compound & symmetry & method & remark & volume [Å³ per atom] \\
\hline
AsS$_{3}$F & Pc & rev-vdW-DF2 & doubtful: it relaxed to a cell whose proportions differ from the given one's by over 8% & 23.0 \\